Simulation summary

(100)-oriented Nb2Si surface (I4/mcm, No. 140), d_slab = 12.3 Å
functional: PET-MAD-S 1.6 (machine-learned potential)
surface energy: 3.23 J/m2